First-principles data

- clean TiN(100), I atom (in I3Si; bonded to Si) of reacted SiI4 (split into I3Si (on Ti) and I (on Ti)), θ = 0.86 nm⁻²: r2SCAN on r2SCAN+rVV10 geometries (remark: other products may be lower) Bader atomic charge q(I) in the electronic ground state -0.51 e
- clean (0001)-oriented α-Al<sub>2</sub>O<sub>3</sub> surface, I atom (bonded to Ti, and to Al of the surface; I-Ti 3.14 Å, I-surface Al 2.61 Å; one of 2 alike) of intact adsorbed TiI4, θ = 0.73 nm⁻²: r2SCAN on r2SCAN+rVV10 geometries (remark: partly dissociated, with a bond stretched by over 18%; at best metastable, as a reacted form is lower) Bader atomic charge q(I) in the electronic ground state -0.65 e, Bader charge of I with the core hole (hole charge included) 0.01 e, increase in the adsorbate's Bader electron population with the core hole (an overestimate of the charge transfer) 0.22, initial-state I 3d5/2 CLS range over like atoms (max − min) 0.17 eV